First-principles data

Sr2ScNbO6 in Pmm2 was studied in PBE, where its CBM effective mass equals 1.18 m0. thortveitite-type Ca2As2O7 in C2/m was studied in PBEsol, where its CBM effective mass equals 0.52 m0. Within PBEsol, LaCN2Cl in P2_1/m, #11 (+3% biaxial strain in the (001) plane) is found to have a CBM effective mass of 2.07 m0. Sc2InGaO6 in P-3m1 (-0.8% biaxial strain in the (0001) plane) was studied in PW91, where its CBM effective mass equals 0.30 m0. HfZr3O8 in P-4m2, #115 (-3% biaxial strain in the (001) plane) was studied in PBE, where its CBM effective mass equals 0.98 m0. Y2O2Se in P-3m1, #164 was studied in PBEsol, where its CBM effective mass equals 0.62 m0. tetragonal BaTiO3 (-4.5% uniaxial strain along [001], other dimensions held) was studied in PBEsol, where its CBM effective mass equals 0.60 m0. In experiments on BaTiO3 (P4mm), the electron mass is 6.5 m_e (n-type). CsTlF3 in Fm-3m was studied in GLLB-SC, where its CBM effective mass equals 0.77 m0.